{"formula": "the aqueous cleavage of the Si-O bond of Si(OH)3-OB(OH)2 (a cluster model of borosilicate glass) by water (helped by H3PO4)", "case": "3 further explicit waters, etchant at 1 mol/L, associative path", "xc": "PBE0-D3(BJ)/SMD//B3LYP-D4", "remark": "this method missed its lab check; the change with temperature is unreliable", "log10 of the Eyring rate per bond in s⁻¹ (80 °C, 1 mol/L of etchant)": 1.1, "log10 of the Eyring rate per bond in s⁻¹ (160 °C, 1 mol/L of etchant)": 1.2}
{"formula": "aqueous cleavage of the Hf-N bond of Hf(NH2)3-NHHf(NH2)3 (a cluster model of a nitrogen-rich nitride of Hf) by HF2⁻", "case": "3 additional explicit water molecules, 1 M etchant, pathway in which the metal first binds the incoming group", "xc": "PBE0-D3(BJ)/SMD//B3LYP-D4", "remark": "this method missed its lab check; the change with temperature is unreliable; the metal has fewer neighbors than in many solids, so may react far more easily than its film; the metal may hold too few waters; ωB97M-V's barriers on metals are below measured ones; forms with a further bridge, which can be much lower, were left out", "log10 of the Eyring rate per bond in s⁻¹ (80 °C, 1 mol/L of etchant)": 5.6}
{"formula": "acid hydrolysis of the Si–N bond in the silicon nitride cluster model Si(NH2)2(OH)-NH2 by H3O⁺ in aqueous solution", "case": "plus 3 explicit H2O, etchant conc. 1 M, proceeding associatively", "xc": "LC-ωPBE-D3(BJ)/SMD//B3LYP-D4", "remark": "this method missed its lab check; the change with temperature is unreliable; ωB97M-V's Si-N barriers are far below those from measured etch rates", "log10 of the Eyring rate per bond in s⁻¹ (80 °C, 1 mol/L of etchant)": 7.3, "log10 of the Eyring rate per bond in s⁻¹ (160 °C, 1 mol/L of etchant)": 8.6}
{"formula": "the aqueous cleavage of the Si-C bond of Si(OH)3-C2H5 (a cluster model of a low-k film, as made or after a plasma) by HF", "case": "3 further explicit waters, etchant at 1 mol/L, associative path", "xc": "ωB97M-V/C-PCM//B3LYP-D4", "remark": "this method missed its lab check; the change with temperature is unreliable", "log10 of the Eyring rate per bond in s⁻¹ (80 °C, 1 mol/L of etchant)": -12.7}
{"formula": "oxidation of the Si–Si bond in the silicon cluster model Si(OH)3-SiH3 by HO2⁻ in aqueous solution", "case": "2 additional explicit water molecules, 1 M etchant, stepwise oxidation", "xc": "DLPNO-CCSD(T)/CBS//B3LYP-D4 plus ωB97M-V/SMD solvation", "remark": "this method missed its lab check; the change with temperature is unreliable", "log10 of the Eyring rate per bond in s⁻¹ (80 °C, 1 mol/L of etchant)": 9.0}
{"formula": "aqueous cleavage of the Ti-N bond of Ti(OOH)(OH)2-NHTi(OH)3 (a cluster model of titanium nitride in peroxide) by F⁻", "case": "3 additional explicit water molecules, 1 M etchant, pathway in which the metal first binds the incoming group", "xc": "PBE0-D3(BJ)/SMD//B3LYP-D4", "remark": "this method missed its lab check; the change with temperature is unreliable; the metal has fewer neighbors than in many solids, so may react far more easily than its film; the metal may hold too few waters; ωB97M-V's barriers on metals are below measured ones; forms with a further bridge, which can be much lower, were left out", "log10 of the Eyring rate per bond in s⁻¹ (80 °C, 1 mol/L of etchant)": 5.3}
{"formula": "the aqueous cleavage of the In-O bond of [In(OH)3-OSi(OH)3]⁻ (a cluster model of a silicate of In) by H2O2 (keeping its O-O bond)", "case": "3 further explicit waters, etchant at 1 mol/L, a path on which the metal first binds the new group", "xc": "PBE0-D3(BJ)/SMD//B3LYP-D4", "remark": "this method missed its lab check; the change with temperature is unreliable; the metal has fewer neighbors than in many solids, so may react far more easily than its film; the metal may hold too few waters; ωB97M-V's barriers on metals are below measured ones; forms with a further bridge, which can be much lower, were left out", "log10 of the Eyring rate per bond in s⁻¹ (80 °C, 1 mol/L of etchant)": 7.4}
{"formula": "Ge–O bond cleavage in Ge(OH)3-OGeH3 (a cluster model of GeO2) by HF together with H3O⁺ in aqueous solution", "case": "1 M pre-complexed etchant, +3 explicit H2O, associative route", "xc": "r²SCAN-D4/SMD//B3LYP-D4", "remark": "this method missed its lab check; the change with temperature is unreliable", "log10 of the Eyring rate per bond in s⁻¹ (80 °C, 1 mol/L of preassociated etchant)": 6.5}
{"formula": "water-induced Si–O bond scission in aqueous Si(OH)3-OSi(OH)3 (a molecular model of SiO2)", "case": "1 further explicit water, in pure water, associative path", "xc": "PBE0-D3(BJ)/SMD//B3LYP-D4", "remark": "this method missed its lab check; the change with temperature is unreliable", "log10 of the Eyring rate per bond in s⁻¹ (80 °C, in pure water)": -4.1, "log10 of the Eyring rate per bond in s⁻¹ (160 °C, in pure water)": -2.7}
{"formula": "aqueous cleavage of the Si-O bond of SiH-O at a corner of the cage Si4O6, whose other corners bear H (a cluster model of hydrogen silsesquioxane) by water (helped by H3PO4)", "case": "plus 3 explicit H2O, etchant conc. 1 M, proceeding associatively", "xc": "LC-ωPBE-D3(BJ)/SMD//B3LYP-D4", "remark": "this method missed its lab check; the change with temperature is unreliable; a lower path may exist", "log10 of the Eyring rate per bond in s⁻¹ (80 °C, 1 mol/L of etchant)": 3.2, "log10 of the Eyring rate per bond in s⁻¹ (160 °C, 1 mol/L of etchant)": 3.2}
{"formula": "the aqueous cleavage of the Si-O bond of Si(OH)3-OSi(OH)3 (a cluster model of SiO2) by NH3", "case": "3 further explicit waters, etchant at 1 mol/L, associative path", "xc": "r²SCAN-D4/SMD//B3LYP-D4", "remark": "this method missed its lab check; the change with temperature is unreliable", "log10 of the Eyring rate per bond in s⁻¹ (80 °C, 1 mol/L of etchant)": -1.7}
{"formula": "hydrolytic cleavage of Si(CH3)2(OH)-OSiH3 (model cluster for low-k SiOCH) at its Si–O bond with the aid of H3PO4 in aqueous medium", "case": "plus 3 explicit H2O, etchant conc. 1 M, proceeding associatively", "xc": "LC-ωPBE-D3(BJ)/SMD//B3LYP-D4", "remark": "this method missed its lab check; the change with temperature is unreliable", "log10 of the Eyring rate per bond in s⁻¹ (80 °C, 1 mol/L of etchant)": -3.4, "log10 of the Eyring rate per bond in s⁻¹ (160 °C, 1 mol/L of etchant)": -2.4}
{"formula": "aqueous Si–Cl bond cleavage in SiCl3-Cl by H2O with the assistance of HF", "case": "plus 3 explicit H2O, etchant conc. 1 M, proceeding associatively", "xc": "DLPNO-CCSD(T)/CBS//B3LYP-D4 plus ωB97M-V/SMD solvation", "remark": "this method missed its lab check; the change with temperature is unreliable", "log10 of the Eyring rate per bond in s⁻¹ (80 °C, 1 mol/L of etchant)": 1.0}
{"formula": "aqueous-phase Si–O bond scission in the SiO2 cluster model Si(OSiH3)2(OH)-OSiH3 by HF in the presence of H3PO4", "case": "1 M pre-complexed etchant, +3 explicit H2O, associative route", "xc": "r²SCAN-D4/SMD//B3LYP-D4", "remark": "this method missed its lab check; the change with temperature is unreliable", "log10 of the Eyring rate per bond in s⁻¹ (80 °C, 1 mol/L of preassociated etchant)": 3.0, "log10 of the Eyring rate per bond in s⁻¹ (160 °C, 1 mol/L of preassociated etchant)": 2.7}
{"formula": "aqueous cleavage of the Si-N bond of SiCl(OH)2-NHSiH3 (a cluster model of nitride with leftover Cl) by water", "case": "associative mechanism, in pure water, 3 extra water molecules treated explicitly", "xc": "LC-ωPBE-D3(BJ)/SMD//B3LYP-D4", "remark": "this method missed its lab check; the change with temperature is unreliable; ωB97M-V's Si-N barriers are far below those from measured etch rates", "log10 of the Eyring rate per bond in s⁻¹ (80 °C, in pure water)": 2.5, "log10 of the Eyring rate per bond in s⁻¹ (160 °C, in pure water)": 2.7}
{"formula": "reaction of H3O⁺(aq) with the Y2O3 model cluster YCl2(H2O)-OY(OH)2(H2O) that hydrolyzes the Y–O bond", "case": "hydrolysis reaction, 3 additional explicit waters, etchant concentration 1 mol/L", "xc": "ωB97M-V/C-PCM//B3LYP-D4", "remark": "this method missed its lab check; the change with temperature is unreliable; the metal has fewer neighbors than in many solids, so may react far more easily than its film; the metal may hold too few waters; ωB97M-V's barriers on metals are below measured ones; forms with a further bridge, which can be much lower, were left out", "log10 of the Eyring rate per bond in s⁻¹ (80 °C, 1 mol/L of etchant)": 0.5, "log10 of the Eyring rate per bond in s⁻¹ (160 °C, 1 mol/L of etchant)": 2.5}